According to DFT (PBEsol), RbSrBr₂I (P4/mmm, no. 123) has a calculated lowest direct bandgap of 3.764 eV.